First-principles data

r²SCAN+rVV10 gives Y2Te3 [R-3] an elastic stiffness constant C15 of 0.1 GPa.

r2SCAN meta-GGA gives copper indium sulfide [R3m, No. 160] an elastic stiffness constant C11 of 112 GPa, an elastic stiffness constant C12 of 55.7 GPa, an elastic stiffness constant C13 of 38.6 GPa, an elastic stiffness constant C33 of 119 GPa, an elastic stiffness constant C44 of 15.8 GPa and an elastic stiffness constant C14 of -7.7 GPa.

r2SCAN meta-GGA gives Ti6CuZn5 [Cmmm] an elastic stiffness constant C44 of 112 GPa, an elastic stiffness constant C55 of 113 GPa and an elastic stiffness constant C66 of 22.8 GPa.

r2SCAN meta-GGA predicts that MoMnGaC [P-6m2, No. 187] has an elastic stiffness constant C11 of 265 GPa, an elastic stiffness constant C12 of 56.0 GPa, an elastic stiffness constant C13 of 110 GPa, an elastic stiffness constant C33 of 262 GPa and an elastic stiffness constant C44 of 114 GPa.

r2SCAN meta-GGA predicts that Fe2Pt [Immm, No. 71] has an elastic stiffness constant C11 of 352 GPa, an elastic stiffness constant C12 of 165 GPa, an elastic stiffness constant C13 of 118 GPa, an elastic stiffness constant C22 of 216 GPa, an elastic stiffness constant C23 of 191 GPa and an elastic stiffness constant C33 of 273 GPa.

r2SCAN meta-GGA predicts that MgTi2O5 [C2/c] has an elastic stiffness constant C44 of 88.1 GPa, an elastic stiffness constant C55 of 86.7 GPa, an elastic stiffness constant C66 of 86.6 GPa, an elastic stiffness constant C15 of 7.1 GPa, an elastic stiffness constant C25 of 21.0 GPa and an elastic stiffness constant C35 of -17.1 GPa.

r2SCAN meta-GGA predicts that Ca2N2Se [P-1, No. 2] has an elastic stiffness constant C45 of -1.8 GPa, an elastic stiffness constant C46 of -3.1 GPa and an elastic stiffness constant C56 of 16.9 GPa.

r²SCAN+rVV10 predicts that anorpiment (arsenic trisulfide) [P-1, No. 2] has an elastic stiffness constant C24 of 0.1 GPa, an elastic stiffness constant C25 of -1.3 GPa, an elastic stiffness constant C26 of 0.2 GPa, an elastic stiffness constant C34 of 2.4 GPa, an elastic stiffness constant C35 of 0.1 GPa and an elastic stiffness constant C36 of 0.9 GPa.

r²SCAN+rVV10 gives C7H6N2 [P2_1, No. 4] an elastic stiffness constant C11 of 16.2 GPa, an elastic stiffness constant C12 of 9.9 GPa, an elastic stiffness constant C13 of 6.9 GPa, an elastic stiffness constant C22 of 22.5 GPa, an elastic stiffness constant C23 of 6.3 GPa and an elastic stiffness constant C33 of 33.3 GPa.

r²SCAN+rVV10 gives C8H7NO6 [P2_1/m, No. 11] an elastic stiffness constant C11 of 91.5 GPa, an elastic stiffness constant C12 of 1.5 GPa, an elastic stiffness constant C13 of 42.7 GPa, an elastic stiffness constant C22 of 24.5 GPa, an elastic stiffness constant C23 of 6.7 GPa and an elastic stiffness constant C33 of 60.3 GPa.

r2SCAN meta-GGA gives Sc2SeS2 [Immm] an elastic stiffness constant C11 of 134 GPa, an elastic stiffness constant C12 of 31.2 GPa, an elastic stiffness constant C13 of 29.5 GPa, an elastic stiffness constant C22 of 167 GPa, an elastic stiffness constant C23 of 33.0 GPa and an elastic stiffness constant C33 of 81.0 GPa.

r2SCAN meta-GGA gives Ba2RuO5 [I4mm, No. 107] an elastic stiffness constant C11 of 107 GPa, an elastic stiffness constant C12 of 46.0 GPa, an elastic stiffness constant C13 of 31.7 GPa, an elastic stiffness constant C33 of 73.4 GPa, an elastic stiffness constant C44 of 17.2 GPa and an elastic stiffness constant C66 of 21.3 GPa.

r2SCAN meta-GGA predicts that Ca2Ir2ZnIn3 [Cm] has an elastic stiffness constant C11 of 89.1 GPa, an elastic stiffness constant C12 of 44.4 GPa, an elastic stiffness constant C13 of 42.8 GPa, an elastic stiffness constant C22 of 112 GPa, an elastic stiffness constant C23 of 81.6 GPa and an elastic stiffness constant C33 of 101 GPa.

r2SCAN meta-GGA predicts that βII-lithium zinc silicate has an elastic stiffness constant C44 of 45.6 GPa, an elastic stiffness constant C55 of 50.2 GPa and an elastic stiffness constant C66 of 45.2 GPa.

r2SCAN meta-GGA predicts that Y3Au2Zn [P4/mmm, No. 123] has an elastic stiffness constant C11 of 125 GPa, an elastic stiffness constant C12 of 62.8 GPa, an elastic stiffness constant C13 of 62.0 GPa, an elastic stiffness constant C33 of 121 GPa, an elastic stiffness constant C44 of 38.9 GPa and an elastic stiffness constant C66 of 42.5 GPa.

r2SCAN meta-GGA predicts that Sr3In11 [Immm] has an elastic stiffness constant C44 of 10.9 GPa, an elastic stiffness constant C55 of 18.9 GPa and an elastic stiffness constant C66 of 13.1 GPa.